Simulation summary

GGA-PBEsol run on Bi2PrO4I (P4/mmm, tetragonal), +1% [100] uniaxial strain finished: density of states within about 0.2 eV of the Fermi level = 1.049 states/eV per atom, spin polarisation near the Fermi level = 96.97 %, largest spin moment on one atom = 1.792 μB, energy relative to the unstrained cell = 0.666 meV/atom, uniaxial stress, positive in tension = 1.106 GPa
r2SCAN meta-GGA run on CoLaO2Se (Pmm2, orthorhombic), in the LaCoO2S lattice finished: density of states within about 0.2 eV of the Fermi level = 0.461 states/eV per atom